First-principles data

r2SCAN predicts that CaNi₆Al₁₂ (R-3m) has a bare Drude plasma energy of 1.81 eV, a lowest of the three principal unscreened plasma energies of 1.71 eV, an energy of the lowest plasmon mode of 16.48 eV, a plasmonic FOM (−Re ε/Im ε) at 633 nm of 0.02, a percentage of solar radiation absorbed by an opaque slab of 39 % and a daylight transmission at 10 nm thickness of 16 %.
r2SCAN predicts that WMo₃ (P2/m) has a 44 component of the elastic stiffness tensor in Voigt notation of 134 GPa, a 55 component of the elastic stiffness tensor in Voigt notation of 150 GPa, a 66 component of the elastic stiffness tensor in Voigt notation of 151 GPa, a 15 component of the elastic stiffness tensor in Voigt notation of 0.0 GPa, a 25 component of the elastic stiffness tensor in Voigt notation of 25.0 GPa and a 35 component of the elastic stiffness tensor in Voigt notation of -23.9 GPa.
r2SCAN+SOC predicts that KScO₂ (R-3m) has a valence-band spin splitting of 0.00 meV, a spin-splitting parameter α of the valence band of 0.00 eV Å, a CB spin splitting of 0.00 meV and a spin-splitting parameter α of the conduction band of 0.00 eV Å.
r2SCAN gives SrGa₃Sn (Imm2) an average interband contribution to Im(ε) in the 800–2500 nm range of 21.